At the r2SCAN level, Cu4BrCl3 (P-43m) shows a formation energy of -0.5 eV/atom.
At the MACE-MPA-0+D3(BJ) (machine-learned potential) level, antimony substituting for tin (Sb_Sn) (site 3 of 3) in monoclinic HfSn3S8 (Cm, No. 8) (on 1 of 6 sublattice sites) shows an energy of substitution of 0.9 eV.
According to PET-MAD-S 1.6 (machine-learned potential), monoclinic Hf5ZrCN5 (Cm, No. 8) has a formation energy of -1.8 eV/atom.
At the PBEsol level, the (001) surface of RuNi2Si6 (Immm) (11.6 Å film) shows a vacuum work function of 5.1 eV.